| formula | space group | system | functional | remark | result |
|---|---|---|---|---|---|
| rhombohedral GaV3Ti3Ge | #146 | - | DFT (PBEsol) | - | density 6.369 g/cm³; mean distance to the nearest neighbour 2.488 Å; lattice constant a 6.848 Å; lattice constant c 8.451 Å; mean distance from the Ti site to its 14 nearest neighbours 2.829 Å |
| orthorhombic CsB2C6 | #38 | - | r2SCAN meta-GGA | doubtful: the k-mesh, or the interpolation on it, may be too coarse | density of states within about 0.2 eV of the Fermi level 0.223 states/eV per atom |
| Hf2SnSiO8 | I-4m2 | -1% biaxial strain in the (001) plane | MACE-MPA-0 (machine-learned potential) | - | energy relative to the unstrained cell 2.596 meV/atom; mean in-plane stress, positive in tension -3.452 GPa |
| CoSn | Pm-3m | - | PET-OMat-S (machine-learned potential) | - | shear modulus (Hill average) 17.12 GPa; Young's modulus (Hill average) 48.95 GPa; elastic constant C11 138.9 GPa; elastic constant C12 103.6 GPa; elastic constant C44 16.77 GPa; Poisson's ratio (Hill average) 0.429 |
| monoclinic SnSi2O6 | #5 | - | HSE03 | - | calculated smallest direct gap 5.220 eV |
| orthorhombic SnHfTe4 | #74 | - | DFT-LDA | doubtful: it includes the strain energy of another functional's geometry | formation energy -0.41 eV per atom |
| Pt2ZnAg | P4/mmm | -3% biaxial strain in the (001) plane | DFT (PBEsol) | - | strain normal to the (001) plane 4.358 % |
| orthorhombic NiPtSi2 | #26 | (010) in-plane biaxial strain of +1% | PET-OMat-S (machine-learned potential) | - | energy relative to the unstrained cell 2.254 meV/atom; mean in-plane stress, positive in tension 2.519 GPa |
| trigonal InB2AlN4 | #156 | - | PET-OMAD-S (machine-learned potential) | - | volume 9.2 Å³ per atom |
| tetragonal Fe3Mn | #123 | (110) in-plane biaxial strain of -2% | rSCAN | - | magnetic moment 2.20 μB per atom |
| orthorhombic lanthanum orthotantalate | - | (001)-plane biaxial strain: +3.6%, cell clamped out of plane | DFT (PBEsol) | - | mean distance to the nearest neighbour 2.047 Å; shortest distance from Ta to its first shell of neighbours 1.918 Å; longest distance from Ta to its first shell of neighbours 2.058 Å |
| trigonal Bi2Ba2Te5 | #164 | - | rVV10 | - | density 6.107 g/cm³; mean distance to the nearest neighbour 3.295 Å; lattice constant a 4.992 Å; lattice constant c 16.76 Å; mean distance from the Ba site to its 3 nearest neighbours 3.324 Å |
| LaAgTa2O7 | I-4m2 | -2% uniaxial strain along [110] | DFT (PBEsol) | doubtful | hole mass (harmonic mean over directions) 2.619 m_e |
| SnGeBi4S8 | - | free-standing 2D crystal | PW91 | - | calculated smallest direct gap 0.898 eV |
| Ba2TiSnO6 | P4/mmm | -3% biaxial strain in the (001) plane | DFT (PBE) | - | lattice constant a 5.629 Å; lattice constant c 4.222 Å; density 6.669 g/cm³; mean distance to the nearest neighbour 2.157 Å; shortest distance from Ba to its first shell of neighbours 2.814 Å; longest distance from Ba to its first shell of neighbours 2.902 Å |
| tetragonal CdSnP2 (cadmium tin diphosphide) | #122 | constrained to the ZnSnP2 lattice | DFT (PBEsol) | - | lowest optical phonon at the zone centre (negative if imaginary) 27.04 cm⁻¹ |
| SnSi7C8 | P3m1 | - | PBEsol+D3(BJ) | - | electron effective mass 0.38 electron masses |
| tetragonal Cd2EuNa | #123 | - | SevenNet-l3i5 (machine-learned potential) | without LO-TO splitting | highest zone-center phonon 115 cm⁻¹ |
| tetragonal YScN2 | #123 | - | DFT-LDA | - | lowest optical phonon at the zone centre (negative if imaginary) -137.6 cm⁻¹ |
| NiCl2 | - | sheet | MACE-MPA-0+D3(BJ) (machine-learned potential) | - | lowest optical phonon at the zone centre (negative if imaginary) 163.6 cm⁻¹ |
| B2 ScCu | Pm-3m | - | rev-vdW-DF2 | - | density of states within about 0.2 eV of the Fermi level 0.681 states/eV per atom; mean Fermi velocity 4.887 10⁵ m/s; shear modulus (Hill average) 41.58 GPa; Young's modulus (Hill average) 108.7 GPa; elastic constant C11 135.8 GPa; elastic constant C12 73.16 GPa |
| In2GaAs3 | P63mc | - | DFT (PBE) | - | energy relative to the P3m1 order with 33% unlike pairs 0.141 meV/atom |
| α-quartz germanium oxide | #154 | uniaxial strain ∥ [1-100]: +1.5% | DFT (PBE) | - | energy relative to the unstrained cell 0.438 meV/atom; uniaxial stress, positive in tension 0.696 GPa |
| tetragonal WSi2 | I4/mmm | +2% uniaxial strain along [001] | DFT (PBEsol) | - | density of states within about 0.2 eV of the Fermi level 0.104 states/eV per atom; energy relative to the unstrained cell 8.110 meV/atom; uniaxial stress, positive in tension 9.589 GPa |